First-principles data

1. SiH(NMe2)3 adsorbed on Ir(111), with a quarter layer of O in fcc hollows (2×2), undissociated, 0.98 molecules/nm²: r2SCAN+rVV10 (remark: not checked against measurements; at best metastable, as a reacted form is lower in r2SCAN+rVV10) adsorption energy (negative if bound) -2.11 eV